DFT results

Task: estimate the HSE06, on the structure from r2SCAN, of the electrons alone result for potassium hexafluorocobaltate(III) [Fm-3m].
Answer: n (HSE06) 1.444 and birefringence Δn calculated with HSE06 0.000